DFT results

| Crystal | Space group | Case | Theory | Remark | Result |
|---|---|---|---|---|---|
| potassium struvite (KMgPO4·6H2O) | - | - | DFT-r2SCAN | - | net magnetic moment μ 0.00 μ_B/atom |
| Gd2Ni2Pb | Cmmm | interstitial H | DFT-r2SCAN | - | single-atom hydrogen binding energy in the host 0.50 eV; partial atomic volume of a single added H atom 1.6 Å³; change in total magnetization of the cell upon insertion of one H atom 0.04 μB |
| CaThGe3 | Pmma | (100) surface | DFT-r2SCAN | - | surface formation energy 0.89 J m-2 |
| Sn3AlNb5 | P63/mcm, No. 193 | - | DFT-r2SCAN | - | E_form -0.23 eV per atom |
| Σ5(310) Al bicrystal with B and H at the boundary | - | - | DFT-PBE | - | interfacial energy of the grain boundary -0.122 J m-2; separation work 0.909 J m-2; segregation energy of the most weakly bound solute -0.279 eV; eGB 0.736 angstrom |
| beta-Ga2O3 | C2/m | - | r2SCAN+rVV10 | - | net magnetic moment μ 0.00 μ_B/atom |
| AlIr7 | Fm-3m, No. 225 | - | DFT-PBEsol | - | cell volume per atom 14.0 Å3/atom |
| AuAgZr | I4mm, No. 107 | - | DFT-r2SCAN | the magnetic order is undecided | net magnetic moment μ 0.13 μ_B/atom |
| crystal of CuInSe2 grown at anion share 1, copper share 1 and a temperature of 400 °C, with zinc doping of 10^18 per cm³ | - | - | Our DFT code (r2SCAN) | - | log10 of the p-type carrier density in 1/cm³ 21.07; acceptor ionization energy 0.0386 eV; compensating charge density (log10 of the value in cm⁻³) 18.27; chemical-potential supersaturation -0.464 eV |
| ZnPdLa2(110) slab | Fm-3m, No. 225 | - | DFT-r2SCAN | - | WF 2.74 eV |
| beta-MoB | Cmcm | (150) surface | r2SCAN+rVV10 | - | surface formation energy 3.39 J m-2 |
| scheelite-type cesium pertechnetate | - | - | DFT-r2SCAN | - | E_form -1.85 eV per atom |
| MoS2 with 10% WS2, doped with 10^20.59 cm⁻³ Ta, grown at 1100 °C with anion share 0.7 and 10^−2 bar of hydrogen, annealed at 500 °C | - | - | HSE06 defect energies with mass action | hydrogen from H2 or its compound with the anion, whichever gives it the lower chemical potential | log10 of the p-type carrier density in 1/cm³ 20.59; log10 dopant solubility [cm^-3] 20.78; chemical-potential supersaturation -0.139 eV |
| MgGeTeO6 | P-31c, No. 163 | - | r2SCAN+rVV10 | - | E_form -1.86 eV per atom |
| W2P3(100) slab | C2/m, No. 12 | - | PET-MAD, on a structure that it relaxed and DFT didn't | - | E_ads(H) (MLIP relaxation and energy) -0.49 eV; E_ads(S) (MLIP relaxation and energy) -0.84 eV; adsorption energy of H relative to that of S from a machine-learned potential (structures relaxed with the same potential) 0.36 eV |
| Pd(NO3)2 | P21/c | - | r2SCAN+rVV10 | - | net magnetic moment μ 0.00 μ_B/atom |
| Al/Ge co-doped 4H-SiC (N_Al = 10^19.6 cm⁻³, N_Ge = 10^19.8 cm⁻³, T_growth = 1750 °C, anion share = 1) | - | - | VASP (PBEsol with hybrid band edges) | in holes, at the solubility limit | common logarithm of the doping limit per cubic centimetre 17.39 |
| pyrochlore Lu2Ge2O7 | Fd-3m | ion: Cu, by: interstitial, directions: 1 | r2SCAN (on a learned potential's structures, which DFT didn't relax again where its forces were small, with any size correction from that potential's own relaxations) | - | activation energy for interstitial copper hopping 1.90 eV |
| Rh6PbGe4 | P-6m2 | - | DFT-r2SCAN | - | E_form -0.45 eV per atom |
| Zn2Na2O3 | P21/c, No. 14 | - | DFT-r2SCAN | - | E_form -1.58 eV per atom |
| SnCuSc(101) slab | Pnma, No. 62 | - | DFT-r2SCAN | on (101), nearest to Cu | dissociative chemisorption energy of CH4 with fragments on neighbouring sites at the r²SCAN level -0.80 eV |
| YLi3Sb2 | P-3m1, No. 164 | - | DFT-r2SCAN | - | computed Eg^dir 1.14 eV |
| InP: InP with 1 Si and 2 H added, and 2 In removed, structure ebbe8b | - | - | DFT-r2SCAN | - | energy relative to the initial configuration -1.64 eV |
| CuGaO2, doped with 10^20.7 cm⁻³ Mg, grown at 1000 °C with anion share 0.6 and copper share 1 | - | - | HSE06 with PBEsol spin-orbit and vibrational shifts | - | acceptor ionization energy 0.452 eV |